{"formula": "reactant-side complex (gas-phase protolysis, W(NH2)Br4 + NH3 → W(NH2)2Br3 + HBr)", "case": "doublet state", "xc": "ωB97X-D3(BJ)", "W-Br distance (bond that the reaction breaks) [Å]": 2.46, "W-Br Mayer bond order (bond that the reaction breaks)": 1.03, "H-N distance (bond that the reaction breaks) [Å]": 1.02, "H-N Mayer bond order (bond that the reaction breaks)": 0.95, "W-N distance (bond that the reaction forms) [Å]": 2.31, "W-N Mayer bond order (bond that the reaction forms)": 0.45}
{"formula": "first-order saddle point on the gas-phase ligand-exchange pathway from WBr5 + TiCl4 to WBr4Cl + TiBrCl3", "case": "on the doublet potential energy surface, step 2 of 2", "xc": "ωB97X-D3(BJ)", "W-Br distance (bond that the reaction breaks) [Å]": 2.64, "W-Br Mayer bond order (bond that the reaction breaks)": 0.54, "Ti-Cl distance (bond that the reaction breaks) [Å]": 3.54, "Ti-Cl Mayer bond order (bond that the reaction breaks)": 0.03, "W-Cl distance (bond that the reaction forms) [Å]": 2.27, "W-Cl Mayer bond order (bond that the reaction forms)": 1.16}
{"formula": "ligand-exchange channel of the gas-phase WBr5 + SiH3N(CH3)2 reaction leading to W(N(CH3)2)Br4 + SiH3Br", "xc": "ωB97X-D3(BJ)", "W-Br distance (reacting bond in the first reactant) [Å]": 2.39, "W-Br Mayer bond order (reacting bond in the first reactant)": 1.20, "Hirshfeld charge on the W in the first reactant [e]": 0.39, "Si-N distance (reacting bond in the second reactant) [Å]": 1.72, "Si-N Mayer bond order (reacting bond in the second reactant)": 1.11, "Hirshfeld charge on the Si in the second reactant [e]": 0.34}
{"formula": "the reactant complex of the gas-phase protolysis WBr5 + HN(CH3)2 → W(N(CH3)2)Br4 + HBr", "case": "doublet", "xc": "ωB97X-D3(BJ)", "W-Br distance (bond that the reaction breaks) [Å]": 2.47, "W-Br Mayer bond order (bond that the reaction breaks)": 1.05, "H-N distance (bond that the reaction breaks) [Å]": 1.02, "H-N Mayer bond order (bond that the reaction breaks)": 0.94, "W-N distance (bond that the reaction forms) [Å]": 2.34, "W-N Mayer bond order (bond that the reaction forms)": 0.42}